## an α-In2Se3-type monolayer of Ga2S3 in its polar form, the polar form is taken with its fourfold metal below and sixfold above, in an applied vertical field D/ε0, positive upward, atoms held fixed
GGA-PBEsol results
remark: not checked against measurements
computed band gap at -2 V/nm: 1.784 eV
computed band gap at -1 V/nm: 1.773 eV
computed band gap at -0.4 V/nm: 1.764 eV
computed band gap at 0 V/nm: 1.750 eV
computed band gap at 0.4 V/nm: 1.737 eV
computed band gap at 1 V/nm: 1.717 eV

## a parallel bilayer of WS2 in AbA BcB stacking, sites lettered from the bottom, anions in capitals, in an applied vertical field D/ε0, positive upward, atoms held fixed
LDA results
remark: not checked against measurements
computed band gap at -2 V/nm: 1.342 eV
computed band gap at -1 V/nm: 1.346 eV
computed band gap at -0.4 V/nm: 1.342 eV
computed band gap at 0 V/nm: 1.338 eV
computed band gap at 0.4 V/nm: 1.331 eV
computed band gap at 1 V/nm: 1.318 eV

## R-type WS2/MoS2 heterobilayer (WS2 on top) with AbA BcB stacking, stacking written bottom first, anions in caps, coherently strained layers, applied Ez = D/ε_0 with +z up the layer normal, fixed geometry
HSE06 on r2SCAN+rVV10 geometries results
remark: not checked against measurements
computed band gap at -2 V/nm: 1.735 eV
computed band gap at 0 V/nm: 1.592 eV
computed band gap at 2 V/nm: 1.419 eV

## a bilayer of α-In2Se3-type In2S3 (fourfold side up) on α-In2Se3-type In2S3 (fourfold side down) in AbBcA BaCcB stacking, sites lettered from the bottom, anions in capitals, in an applied vertical field D/ε0, positive upward, atoms held fixed
LDA results
remark: not checked against measurements
computed band gap at -2 V/nm: 0.795 eV
computed band gap at -1 V/nm: 0.844 eV
computed band gap at -0.4 V/nm: 0.862 eV
computed band gap at 0 V/nm: 0.866 eV
computed band gap at 0.4 V/nm: 0.863 eV
computed band gap at 1 V/nm: 0.849 eV

## α-In2Se3-type monolayer of In2Se3 in its polar form, the polar form is taken with its fourfold metal below and sixfold above, in an applied vertical field D/ε0, positive upward, atoms held fixed
HSE06 on r2SCAN+rVV10 geometries results
remark: not checked against measurements
computed band gap at -2 V/nm: 1.640 eV
computed band gap at 0 V/nm: 1.560 eV
computed band gap at 2 V/nm: 1.477 eV

## 4-layer stack of H-MoTe2 in AbA BcB AbA BcB stacking, sites labeled bottom to top, uppercase for anions, external vertical electric field D/ε0, upward taken as positive, frozen geometry
rev-vdW-DF2 results
remark: not checked against measurements
computed band gap at -2 V/nm: 0.698 eV
computed band gap at -1 V/nm: 0.798 eV
computed band gap at -0.4 V/nm: 0.838 eV
computed band gap at 0 V/nm: 0.851 eV
computed band gap at 0.4 V/nm: 0.846 eV
computed band gap at 1 V/nm: 0.789 eV